First-principles data

formula	symmetry	case	theory	out-of-plane strain normal to (0001) [%]
HfTi₂Te₆	P-31m	(0001) biaxial strain, ε = +1.2%	r2SCAN+D3(BJ)	-0.718
Hf₂CAs	P6₃/mmc	(0001) biaxial strain, ε = +1%	r²SCAN	-0.635
barium hexafluoronickelate(IV)	R-3m	(0001) biaxial strain, ε = +4.5%	HSE06	-1.951
Hf₃TiS₄Se₄	P-3m1	(0001) biaxial strain, ε = +0.5%	r2SCAN+D3(BJ)	-0.230
RhC₆N₆H₃	P-31m	(0001) biaxial strain, ε = +2.4%	HSE06	-2.885
hexagonal beryllium nitride	-	(0001) biaxial strain, ε = +3%	HSE06	-1.033
In₄Ga₂Te₃Se₃	P3m1	(0001) biaxial strain, ε = +1.2%	HSE06+D3	-0.906
Ca₂PdCuP₂	P-6m2	(0001) biaxial strain, ε = +2%	r²SCAN	-1.294